First-principles data

## AlCa8 [#139]
r²SCAN results
interband imaginary permittivity ε″ at 0.5 eV: 96
interband imaginary permittivity ε″ at 0.75 eV: 44
interband imaginary permittivity ε″ at 1 eV: 25
interband imaginary permittivity ε″ at 1.25 eV: 18
interband imaginary permittivity ε″ at 1.5 eV: 15
interband imaginary permittivity ε″ at 2 eV: 6.1

## Ca4GaSb [#62]
r²SCAN results
mean Bader effective charge QB of Ca: 1.30 e
mean Bader effective charge QB of Ga: -2.95 e
mean Bader effective charge QB of Sb: -2.24 e

## Ca4V2O9 [P-3c1]
r²SCAN results
remark: elastically unstable
volumetric mass density: 3.61 g/cm³

## Fr2Rh3Se4 [#69]
r²SCAN+rVV10 results
total magnetic moment per atom: 0.0 μB per atom

## Te5Ti3 [#2]
r²SCAN+rVV10 results
C44: 29.3 GPa
C55: 35.1 GPa
C66: 38.2 GPa
C14: -3.8 GPa
C15: -3.6 GPa
C16: 5.8 GPa

## Sn4I7Br [P3m1]
r²SCAN+rVV10 shifted to the HSE06 gap results
static refractive index n(0): 2.59
high-frequency dielectric constant ε∞: 6.73
real part of the complex refractive index at 589 nm: 2.87
long-wavelength birefringence: 0.065
birefringence at 589 nm: 0.094
threshold energy for direct absorption of 1 per micrometer: 2.62 eV

## TaNbRh2 [P4/mmm]
r²SCAN results
DOS(EF) (with SOC): 0.76 per eV per atom
cohesion energy calculated with SO coupling: 6.57 eV/atom

## B6HfZr2 [#191]
r²SCAN results
magnitude of e²qQ/h at the Zr site: 18.1 MHz
highest pure quadrupole resonance frequency of zirconium: 5.42 MHz
boron electric field gradient (Vzz): -0.09 ×10²¹ V/m²
electric field gradient asymmetry η at the boron nucleus: 0.91
magnitude of e²qQ/h at the B site: 0.089 MHz
highest pure quadrupole resonance frequency of boron: 0.050 MHz